| crystal | case | theory | Hf-O distance (bond to the leaving group) [Å] |
|---|---|---|---|
| third intermediate in the aqueous cleavage of the Hf-O bond of Hf(OH)3-OHf(OH)3 (a cluster model of HfO2) by HO2⁻ (keeping its O-O bond) | 3 further explicit waters, etchant at 1 mol/L, a path on which the metal first binds the new group; at this point: with the bond whole and a new group other than water on the metal | B3LYP-D4/C-PCM | 2.180 |